Computed values

We ran DFT (r2SCAN) on Ba3O8 [#47] and found that its relative area of the most exposed facet family in the Wulff construction is 80 % and its elongation of the crystal's equilibrium form is 1.01. We ran r2SCAN+rVV10 on Sc4RbB6O2 [#166] and found that its relative area of the most exposed facet family in the Wulff construction is 75 %, its elongation of the crystal's equilibrium form is 1, its Wulff shape sphericity Ψ is 0.57 and its energy of formation of a 5 nm nanocrystal is -1.396 eV/atom. We ran DFT (r2SCAN) on Nd6La13O28 [#164] and found that its relative area of the most exposed facet family in the Wulff construction is 53 % and its elongation of the crystal's equilibrium form is 1. We ran DFT (r2SCAN) on Fe3Mn2 [#15] (remark: 45% if the elements aren't told apart) and found that its relative area of the most exposed facet family in the Wulff construction is 25 %. When Zr3Sc4RbN8 [#166] is calculated with DFT (r2SCAN), the relative area of the most exposed facet family in the Wulff construction is 64 %, the elongation of the crystal's equilibrium form is 1, the Wulff shape sphericity Ψ is 0.66 and the energy of formation of a 5 nm nanocrystal is -1.774 eV/atom. When CuCo2O4H [P321] (face: (2 1 1)) is calculated with r2SCAN+U, the relative area of the most exposed facet family in the Wulff construction is 54 % and the elongation of the crystal's equilibrium form is 1. We ran DFT (r2SCAN) on RbHf5N6 [R-3m] and found that its relative area of the most exposed facet family in the Wulff construction is 62 %, its elongation of the crystal's equilibrium form is 1, its Wulff shape sphericity Ψ is 0.70 and its energy of formation of a 5 nm nanocrystal is -1.586 eV/atom. We ran r2SCAN+rVV10 on Mo2NbCuSe6 [#6] and found that its relative area of the most exposed facet family in the Wulff construction is 66 %. We ran DFT (r2SCAN) on Hf7RbN8 [#187] and found that its relative area of the most exposed facet family in the Wulff construction is 73 %. We ran r2SCAN+rVV10 on La5BaTe8 [#82] (remark: 64% if the elements aren't told apart) and found that its relative area of the most exposed facet family in the Wulff construction is 25 %. When Hf5O9S [#29] is calculated with DFT (r2SCAN), the relative area of the most exposed facet family in the Wulff construction is 51 % and the Wulff-averaged surface energy is 0.95 J/m². When NaSr6O8 [#8] is calculated with DFT (r2SCAN) (remark: with most of the surface rearranged), the relative area of the most exposed facet family in the Wulff construction is 51 % and the elongation of the crystal's equilibrium form is 1. When Ta3Bi2BaCsO12 [#166] is calculated with DFT (r2SCAN), the relative area of the most exposed facet family in the Wulff construction is 58 % and the elongation of the crystal's equilibrium form is 1. We ran r2SCAN+rVV10 on GeTa2O6 [Cc] and found that its relative area of the most exposed facet family in the Wulff construction is 40 %. We ran DFT (r2SCAN) on La2InAlTa2O10 [C2/c] and found that its relative area of the most exposed facet family in the Wulff construction is 90 %, its flatness of the Wulff polyhedron is 16.37 and its elongation of the crystal's equilibrium form is 1.07. When Hf2O3Se [#14] is calculated with DFT (r2SCAN), the relative area of the most exposed facet family in the Wulff construction is 93 %.